Calculated properties

Compound  Symmetry  Functional  Bulk modulus K [GPa]  lab value
Ta2N (tantalum nitride)  P-3m1, No. 164  r2SCAN  292  Ta2N (phase not stated): bulk modulus = 360 GPa
CsTlF3 (cesium thallium fluoride)  Fm-3m, No. 225  r²SCAN+rVV10  40  -
scheelite O4SrW  -  r2SCAN  73  bulk modulus = 64 GPa
CaAl2As2 (calcium aluminum arsenide)  R-3m, No. 166  r²SCAN+rVV10  65  -
Ni2Cu7Be8Pb  P4/nmm  r2SCAN  101  -
KZr4N5 (potassium zirconium nitride)  R-3m, No. 166  r²SCAN+rVV10  175  -
SrAg2O4 (strontium silver oxide)  P4_2/mmc, No. 131  r2SCAN  57  -
intermetallic BaAuBi  P6_3/mmc, No. 194  r²SCAN+rVV10  47  -
Cl2O3Si2  R-3, No. 148  r²SCAN+rVV10  9  -
CsMg2Cu3P2 (cesium magnesium copper phosphide)  R-3m, No. 166  PBEsol  37  -
intermetallic ReCo3Ni2  P-62m, No. 189  r2SCAN  257  -
TiTc2Si (titanium technetium silicide)  Fm-3m, No. 225  r2SCAN  245  -
Cu3Sc2GaO6  P6322  r2SCAN  156  -
intermetallic Pt2Zn  I4/mmm, No. 139  r2SCAN  222  -
GeSc6Te5  C2/m, No. 12  r²SCAN+rVV10  68  -
BLiMgN3Y  P3m1, No. 156  r2SCAN  117  -
O3S2Si2  C2/c, No. 15  r2SCAN  27  -
Hf2Pb2N  P-3m1  r2SCAN  54  -
Hf11Al3B16 (hafnium aluminum boride)  P-3m1, No. 164  r2SCAN  195  -
intermetallic Ti2CoNi2Ga  P-3m1, No. 164  r2SCAN  172  -
GeF2  P212121  r²SCAN+rVV10  20  -
paramelaconite (Cu4O3)  -  r2SCAN  140  -
N3Nb4P2  P-3m1, No. 164  r2SCAN  249  -
LiTa2S6 (lithium tantalum sulfide)  P-31m, No. 162  r²SCAN+D4  35  -